Cs₂TaOF₅ (I4mm, #107) by r²SCAN → calculated density 4.733 g/cm3, mean nearest-neighbour distance 2.198 angstrom, unit-cell edge length a 6.291 angstrom, c-axis length 9.891 angstrom, average distance from the Ta site to its first coordination shell 1.777 angstrom
Y₃BiO₄Se₂ (Amm2, #38) by revTPSS (remark: doubtful: it includes the strain energy of another functional's geometry) → mixing energy relative to Bi₂O₂Se and Y₂O₂Se in the I4/mmm structure 6.518 meV atom⁻¹
Cd₃PbSn₂S₆ (Pm, #6) by PET-MAD-S 1.6 (machine-learned potential) (remark: doubtful: the cell and its end members may not have kept one structure) → mixing energy relative to Pb₂SnS₃ and Cd₂SnS₃ in the Pmmn structure 6.128 meV atom⁻¹
BaSbAsO6 (P312), at 4 GPa by SevenNet-l3i5+D3(BJ) (machine-learned potential) → wavenumber of the lowest-lying optical phonon at the Brillouin zone centre (negative if imaginary) 106.9 cm⁻¹
Cu₃SbSe₄ (P4̄3m, #215) by r²SCAN → N(E) within ~0.2 eV of E_F 0.305 states/eV per atom
Cd₂GeSiBi₄ (I4̄, #82) by SOGGA → formation energy 0.25 eV/atom
NaSrP (F4̄3m, #216) by PBEsol → ε_s 10.1
ordered Mg₀.₈Zn₀.₂Se (R3m, #160) by r²SCAN → unit-cell edge length a 4.162 angstrom, c-axis length 51.11 angstrom, calculated density 3.622 g/cm3, mean nearest-neighbour distance 2.535 angstrom